Calculated properties

At the hybrid DFT (HSE06) level, LaLuSe3 [Cmcm] shows a calculated least direct gap of 1.66 eV and a calculated band gap with spin-orbit coupling of 1.05 eV. According to hybrid DFT (HSE06), AlO6ScW [P-31c] has a calculated least direct gap of 4.40 eV and a calculated band gap with spin-orbit coupling of 4.29 eV. At the hybrid DFT (HSE06) level, Ba3O9Pt2Ti [P6_3/mmc] shows a calculated least direct gap of 3.20 eV. According to hybrid DFT (HSE06), Hg2P2Se6 [C2/m] has a calculated least direct gap of 2.05 eV. According to hybrid DFT (HSE06), Cs2LaSmS4 [Pmma] (remark: 4f levels left out) has a calculated least direct gap of 3.25 eV and a calculated band gap with spin-orbit coupling of 3.19 eV. At the HSEsol level, TlBiS2 [R-3m] shows a calculated least direct gap of 0.70 eV, a density of 7.56 g/cm³ and an energy above competing phases of -16 meV/atom. In experiments on it, the band gap is 0.4 eV. At the hybrid DFT (HSE06) level, LiCuZn4Al2O8 [Pm] shows a calculated least direct gap of 2.41 eV. According to hybrid DFT (HSE06), AgAlTeSe [I212121] has a calculated least direct gap of 2.07 eV. At the hybrid DFT (HSE06) level, Te2Th [Pnma] shows a calculated least direct gap of 0.52 eV and a calculated band gap with spin-orbit coupling of 0.21 eV. According to hybrid DFT (HSE06), BaHfS3 [Pnma] has a calculated least direct gap of 2.04 eV. At the hybrid DFT (HSE06) level, O40Ru12Sr7 [P-1] shows a calculated least direct gap of 1.46 eV. At the DFT (r2SCAN) level, AlGaOs [Fdd2] shows a calculated least direct gap of 1.18 eV and a calculated band gap with spin-orbit coupling of 0.72 eV. At the hybrid DFT (HSE06) level, CsH2KSSe [P2_1/m] shows a calculated least direct gap of 3.90 eV and a calculated band gap with spin-orbit coupling of 3.85 eV. At the hybrid DFT (HSE06) level, InN3O2P2 [Cm] shows a calculated least direct gap of 5.10 eV and a calculated band gap with spin-orbit coupling of 5.10 eV. At the hybrid DFT (HSE06) level, F6SbTe2 [P-1] shows a calculated least direct gap of 1.54 eV and a calculated band gap with spin-orbit coupling of 1.26 eV. At the hybrid DFT (HSE06) level, N8Si5Yb2 [Cc] shows a calculated least direct gap of 2.16 eV and a calculated band gap with spin-orbit coupling of 1.61 eV. According to hybrid DFT (HSE06), MgPb3Se4 [Cmmm] has a calculated least direct gap of 0.72 eV and a calculated band gap with spin-orbit coupling of 0.00 eV. According to hybrid DFT (HSE06), In2Ge2O7 [Fd-3m] has a calculated least direct gap of 3.16 eV and a calculated band gap with spin-orbit coupling of 3.14 eV. In the lab, In2Ge2O7 (C2/m) shows a band gap of 4.43 eV. At the hybrid DFT (HSE06) level, CdP2Si chalcopyrite shows a calculated least direct gap of 2.01 eV and a calculated band gap with spin-orbit coupling of 2.00 eV. Experimentally, it has a smallest direct gap of 2.71 eV (300 K, reflectance spectra) and a band gap of 2.2 eV. At the hybrid DFT (HSE06) level, HfS6Sr2Zr [P2_1/c] shows a calculated least direct gap of 2.15 eV. According to DFT (r2SCAN), ILa2O4Sm [P4/mmm] (remark: 4f levels left out) has a calculated least direct gap of 3.16 eV. At the hybrid DFT (HSE06) level, CaO7Sn3 [P-1] shows a calculated least direct gap of 3.15 eV and a calculated band gap with spin-orbit coupling of 2.99 eV. According to hybrid DFT (HSE06), HMoO6V [P-1] has a calculated least direct gap of 4.16 eV. According to hybrid DFT (HSE06), Al2Se3 [Imm2] has a calculated least direct gap of 2.46 eV, a density of 3.79 g/cm³ and an energy above competing phases of 21 meV/atom. In experiments on Al2Se3 (defect wurtzite, P63mc), the band gap is 3.1 eV (300 K) and the density is 3.91 g/cm³.